[PBEsol] hexagonal LaRh6Si4 (lanthanum rhodium silicide) (space group P-6m2, hexagonal), substitutional arsenic impurity at the silicon site (AsSi) (8-fold site), 1 out of 12: substitution energy = 0.61 eV
[vdW-DF] hexagonal YRh3B2 (yttrium rhodium boride) (space group P6/mmm, hexagonal), substitutional sulfur impurity at the boron site (SB), 1 out of 12 (remark: doubtful: it includes the strain energy of another functional's geometry): substitution energy = 0.11 eV